{"compound": "α-cristobalite SiO2(101) with 4.9 single silanols per nm²", "system": "reaction O-SiCl3* + H2O + pyridine → O-SiCl2(OH)* + pyridine·HCl (co-reactant's ligand exchange; following O-H* + SiCl4 → O-SiCl3* + HCl; the grafted Si is bonded to one O of the surface), 1.63 nm² cell", "method": "r²SCAN+rVV10", "remark": "the saddle covers only a later part of the step", "Hirshfeld (stockholder) charge of the reacting N atom in the transition structure [e]": 0.00}